Q: What does r2SCAN give for SnAuZr₄C₂ (P-6m2, no. 187)?
A: The formation energy is -0.86 eV/atom.